First-principles data

formula	space group	functional	longitudinal speed of sound in a polycrystal [km/s]	transverse speed of sound in a polycrystal [km/s]	elastic Debye temperature [K]
Ti2VPt	Ama2	DFT (PBEsol)	5.746	3.111	421.7
In3Al2GaAs3Sb3	P31m	GAM	4.000	2.349	246.7
Nb2Co3Cu	Ama2	DFT (PBEsol)	6.187	3.191	458.5
Co3Zn	R-3m	DFT (r2SCAN)	5.725	3.029	447.9
V6Pd3Ni2Ag	C2/m	DFT (PBEsol)	6.099	3.188	450.6
rocksalt BaTe	Fm-3m	DFT (PBEsol)	3.260	1.841	175.7
Zr2TiPt2NiGe3	Imm2	DFT (PBEsol)	5.164	2.726	348.0
Sc2Al3SiGe	Cm	DFT (PBEsol)	7.103	4.323	552.8